Simulation summary

At the HISS level, a (100) slab of Pd8AuIn2 (space group C2/m, monoclinic) (t_film = 13.4 Å) (remark: doubtful: it includes the strain energy of another functional's geometry) shows a surface energy of 1.44 J/m². At the DFT (PBEsol) level, a (110) slab of ScZrAl (space group I4mm, tetragonal) (t_film = 11.1 Å) shows a surface energy of 1.62 J/m². At the MS1 level, a (100) slab of vanadium(III) oxyfluoride (space group Pnma, orthorhombic) (t_film = 10.5 Å) (remark: doubtful: it includes the strain energy of another functional's geometry) shows a surface energy of 0.76 J/m². At the MS-PBEl level, a (11-20) slab of SrHOBr (space group P63mc, hexagonal) (t_film = 4.1 Å) (remark: doubtful: it includes the strain energy of another functional's geometry) shows a surface energy of 0.31 J/m². At the DFT (PBEsol) level, a (10-10) slab of Sc3Pd2Zn3 (space group P-62m, hexagonal) (t_film = 11.9 Å) shows a surface energy of 1.69 J/m². According to LDA (VWN), a (010) slab of MoRuAl4 (space group Cmmm, orthorhombic) (t_film = 4.2 Å) (remark: doubtful: it includes the strain energy of another functional's geometry) has a surface energy of 1.41 J/m². At the r2SCAN meta-GGA level, a (110) slab of RhSn4 (space group Ccce, orthorhombic) (t_film = 11.1 Å) shows a surface energy of 0.71 J/m². At the PET-OMat-S (machine-learned potential) level, a (010) slab of Ba3Pd2Cu2 (space group C2/m, monoclinic) (t_film = 4.4 Å) shows a surface energy of 0.47 J/m². According to r2SCAN meta-GGA, a (001) slab of Pb3SeTe2 (space group P4/nmm, tetragonal) (t_film = 18.8 Å) (remark: doubtful) has a surface energy of 0.21 J/m². At the HSE06 hybrid DFT level, a (0001) slab of Sr3RhN3 (space group P63/m, hexagonal) (t_film = 10.5 Å) (remark: doubtful: it includes the strain energy of another functional's geometry) shows a surface energy of 0.75 J/m². At the r²SCAN+rVV10 level, a (100) slab of YRu2GeSi (space group I4mm, tetragonal) (t_film = 4.2 Å) (remark: doubtful: it includes the strain energy of another functional's geometry) shows a surface energy of 2.37 J/m². At the DFT (PBEsol) level, the (101) surface of TiVAs (space group P4/nmm) (9.5 Å film) shows a surface energy of 2.55 J/m².